Simulation summary

Q: What does vdW-DF2 give for Zn6NSbBi2 in Fm-3m?
A: The E_form is 0.3 eV per atom.

Q: What does MACE-MPA-0 (machine-learned potential) give for SbAl₆P₇ in R3m, rhombohedral?
A: The E_form is -0.5 eV per atom.

Q: What does N12 give for stannite Cu₂ZnGeTe₄?
A: The E_form is -0.2 eV per atom.

Q: What does DFT-r2SCAN give for Ti₈Ru₃Cu₅ in P4mm, tetragonal?
A: The E_form is -0.2 eV per atom.

Task: estimate the DFT-PBEsol result for AgBGeSe₄ in I4̄, tetragonal.
Answer: E_form -0.2 eV per atom

Q: What does DFT (LDA) give for Bi₂GeN in P6₃/mmc, hexagonal (remark: doubtful: it includes the strain energy of another functional's geometry)?
A: The E_form is 0.5 eV per atom.

Task: estimate the GAM result for LaZr₂Pb in Cmcm, orthorhombic.
Answer: E_form -0.1 eV per atom

Task: estimate the RPA@r2SCAN result for HfMoS3Te in P3m1.
Answer: E_form -0.9 eV per atom

Q: What does HSE06+D3(BJ) give for HfZrS₂Se₂ in P2/m, monoclinic (remark: doubtful: it includes the strain energy of another functional's geometry)?
A: The E_form is -1.7 eV per atom.

Task: estimate the rMS-RPBEl result for KCu₂AsO₄ in I222, orthorhombic (remark: doubtful: it relaxed to a cell whose proportions differ from the given one's by over 8%).
Answer: E_form -0.9 eV per atom

Q: What does DFT (LDA) give for LaIrGaSi in Cmcm, orthorhombic?
A: The E_form is -0.9 eV per atom.

Q: What does vdW-DF2 give for Cu2HgSnTe4 in I-4 (remark: doubtful: it includes the strain energy of another functional's geometry)?
A: The E_form is 0.0 eV per atom.

Task: estimate the DFT-PBEsol result for Ba₄SSe₃ in Cmmm, orthorhombic.
Answer: E_form -2.1 eV per atom

Q: What does DFT-PBEsol give for LaPtSbO₆ in P3̄1m, trigonal?
A: The E_form is -1.8 eV per atom.

Q: What does mBEEF give for molybdenum disulfide in C2/m, monoclinic (remark: doubtful: it includes the strain energy of another functional's geometry)?
A: The E_form is -0.6 eV per atom.
In the lab, MoS2 (P63/mmc) shows a formation enthalpy of -275 kJ/mol (298 K).

Q: What does BEEF-vdW give for FeSn in C2/m (spins ferromagnetic) (remark: doubtful: it includes the strain energy of another functional's geometry)?
A: The E_form is 0.1 eV per atom.